Simulation summary

Task: estimate the DFT-r2SCAN result for Mn substituting for Al at the Σ5 (310)[001] symmetric tilt grain boundary in CsCl-type RuAl (substituting on the most open Al site, one solute atom per 0.84 nm²) (remark: not checked against measurements).
Answer: segregation energy from substitutional solution in the RuAl bulk (negative when the solute is bound) -0.17 eV